With r²SCAN on r²SCAN+rVV10 geometries, we obtain for a vacuum-separated HfO$_2$ (111) slab containing 5 cation layers and constructed from the monoclinic structure (space group P21/c) (3 HCl(ads) per side per cell, cell area 49 Å²) (remark: not checked against measurements; sensitive to the arrangement of H) an absolute difference in E$_{vac}$ between the top and bottom surfaces of 0.00 eV.
With PBEsol on r²SCAN+rVV10 geometries, we obtain for a freestanding rutile-type GeO$_2$ (P42/mnm) nanosheet with (101) faces and a thickness of 6 cation layers ((2×1) surface cell, 2 × (O → NH) substitution per face per 46 Å²) (remark: not checked against measurements; sensitive to the arrangement of H) an absolute difference in E$_{vac}$ between the top and bottom surfaces of 0.00 eV.
With r²SCAN+rVV10, we obtain for a Pbcn Hf$_{0.5}$Zr$_{0.5}$O$_2$ (111) slab in vacuum (5 cation layers) (indexed using lattice parameters 4.9, 5.7 and 5.2 Å, Hf planes alternating with Zr planes, 2 O-to-NH exchange(s) per 48 Å² on each of the two surfaces) (remark: not checked against measurements; it may have no barrier to the lower form; sensitive to the arrangement of H; only metastable) an absolute difference in E$_{vac}$ between the top and bottom surfaces of 0.13 eV.